Calculated properties

When the (110) surface plane of CoCaSi2 in Cmcm (NM calculation) is calculated with r²SCAN, the specific surface energy is 1.17 J m⁻².